Simulation summary

hydroxylated monoclinic HfO₂(-111) with 2.3×10¹⁴ cm⁻² terminal and 2.3×10¹⁴ cm⁻² bridging OH groups, reaction O-H* + Mn(iPr-amd)2 → O-Mn(iPr-amd)* + HiPr-amd (first ligand exchange; iPr-amd = N,N'-diisopropylacetamidinato), 1.31 nm² cell / r²SCAN+rVV10 / zero-point correction to E_ads before reaction 0.00 eV / ZPE contribution to the overall reaction energy, with reactants and products both at infinite separation 0.05 eV